Simulation summary

Within DFT-r2SCAN, orthorhombic Ta3Nb3W2 intermetallic (Pmmm) is found to have an average nearest-neighbor distance around Nb (CN = 8) of 2.825 Å.

orthorhombic Ti4TaNbRu6 intermetallic (Amm2) was studied in DFT-PBEsol, where its average nearest-neighbor distance around Nb (CN = 8) equals 2.685 Å.

orthorhombic Ta3Nb4W intermetallic (Pmmm) was studied in DFT-r2SCAN, where its average nearest-neighbor distance around Nb (CN = 8) equals 2.849 Å.